First-principles data

According to SevenNet-l3i5 (machine-learned potential), M'-TaYO₄ has a relative energy vs. the P4̄m2 polymorph of -247.2 meV per atom.